DFT results

1. Rb4IrO4 (C2/m), neutral v_Ir, 36-atom host supercell: r²SCAN net spin moment of the cell 11 μB, largest spin moment on one atom 1.178 μB
2. TaNbO4 (I41), neutral v_O (site 4 of 4), pure-element reservoirs, 24-atom supercell: SCAN+rVV10 (remark: doubtful: it includes the strain energy of another functional's geometry) formation energy 6.5 eV